Simulation summary

At the r2SCAN level, the W-decorated Σ3(111)/[1-10] coherent twin GB in fcc-Rh (solute in place of Rh, solute density per area 1.33 nm⁻²) shows a nearest-neighbor W-Rh distance (shortest) of 2.66 Å, a Bader charge on the tungsten solute of 1.18 e and an increase in normal expansion over the pure, solute-free grain boundary of 0.01 Å.